DFT results

We ran DFT (r2SCAN) on the 24 In atoms in amorphous InGaZnO4 (cooled at 270 K/ps) (defect-free, quenched sample 1) (remark: not checked against measurements; a learned potential made the glass) and found that its mean initial-state In 1s binding-energy shift (of the 11 bonded to 5 O, relative to the mean of all) is -0.02 eV and its mean initial-state In 1s binding-energy shift (of the 12 bonded to 6 O, relative to the mean of all) is 0.00 eV.